tetragonal Co5AlSi4 (P4/mmm) was studied in DFT-r2SCAN, where its density of states within about 0.2 eV of the Fermi energy equals 0.144 states/eV per atom and its highest spin moment of any atom equals 0.906 μ_B.

rhombohedral KYbO2 (R-3m) was studied in mBJ, where its conduction-band effective mass equals 0.75 m₀.

Within DFT-r2SCAN, hexagonal TiTa2 (P63/mmc) is found to have a calculated density of 12.17 g/cm^3, a mean NN distance of 2.816 Å, a unit cell dimension a of 5.448 Å, a c of 8.704 Å and a first-shell ⟨d⟩ at the Ta site of 2.906 Å.

tetragonal Co2CuAl (P4/mmm) was studied in DFT-r2SCAN (remark: doubtful), where its volume equals 11.4 Å³ per atom.

W2MoSe4Te2 (P3m1) was studied in rev-vdW-DF2, where its mh* (harmonic average over directions) equals 0.778 m₀.

Within r²SCAN+D3(BJ)-ATM, triclinic C6H12Se2 (P-1) (P = 1.5 GPa) is found to have a computed minimum direct band gap of 2.021 eV.

Within DFT-PBEsol, rhombohedral ordered Mg0.25Hg0.5Zn0.25Te (R3m) is found to have a volume of 32.6 Å³ per atom.

Within GFN1-xTB (tight binding), 1T-MoS2 (P = 2 GPa) (remark: doubtful: it relaxed to a cell whose proportions differ from the given one's by over 8%) is found to have a computed band gap of 0.00 eV.

Within HISS, tetragonal AlCrRh4Ga2 (P4/mmm) is found to have a volume of 13.4 Å³ per atom.

triclinic C4H6Cl10Si4 (P-1) (P = 8 GPa) was studied in PET-OMAD-S+D3(BJ) (machine-learned potential), where its minimum optical phonon frequency ω_min at the Γ point (imaginary modes negative) equals 95.74 cm-1.

Within DFT-r2SCAN, Co3Ga2Sn2 (R-3m) is found to have a volume of 14.7 Å³ per atom.

Within PBEsol+SOC, tetragonal HfAu4 (I4/mmm) (in the NbAu4 lattice) is found to have a density of states within about 0.2 eV of the Fermi energy of 0.545 states/eV per atom.

Within SOGGA, tetragonal CoPt4Cu3 (I4/mmm) is found to have a magnetic moment of 0.00 Bohr magnetons per atom.

Within MACE-MPA-0 (machine-learned potential), ScPtAgAl (F-43m) is found to have a minimum optical phonon frequency ω_min at the Γ point (imaginary modes negative) of 69.15 cm-1.

Sn6Se5Te (P-3m1) was studied in PET-MAD-S 1.6 (machine-learned potential), where its volume equals 28.2 Å³ per atom.

cubic LaCu5 (F-43m) was studied in r²SCAN-L, where its volume equals 15.5 Å³ per atom.

Within PBEsol+U, monoclinic ScAuV2O7 (C2) (remark: doubtful) is found to have a mh* (harmonic average over directions) of 2.098 m₀.

Within DFT-PBEsol, hexagonal AlB2 (P6/mmm) (under uniaxial strain of +3% in the [11-20] direction) is found to have a computed band gap of 0.00 eV.

tetragonal Tl2TeCl4I2 (I4/m) was studied in DFT-PBEsol (remark: doubtful), where its vL (polycrystal) equals 2.071 km/s, its transverse sound velocity vt of the polycrystalline aggregate equals 1.115 km/s and its Debye temperature from elastic constants equals 117.0 K.

Within SCAN+rVV10, Mo3WSe12 (Cm) (remark: doubtful: the gap is so narrow that the bands may be inverted) is found to have a mh* (harmonic average over directions) of 0.428 m₀.

tetragonal ordered CuCl0.5I0.25Br0.25 (I-4) was studied in DFT (LDA), where its volume equals 20.8 Å³ per atom.

Within WC, orthorhombic ordered AlP0.25As0.75 (Amm2) is found to have a computed band gap of 1.18 eV.

Within DFT (LDA), tetragonal LiBSe2 (I-42d) (under uniaxial strain of -1.5% in the [001] direction) is found to have a mh* (harmonic average over directions) of 0.354 m₀, a median photon energy hν for optical transitions of 5.803 eV, a strain energy per atom of 0.457 meV/atom and a uniaxial stress (tension positive) of -0.459 GPa.

Within SCAN, MgTi2B6 (P6/mmm) is found to have a computed band gap of 0.00 eV.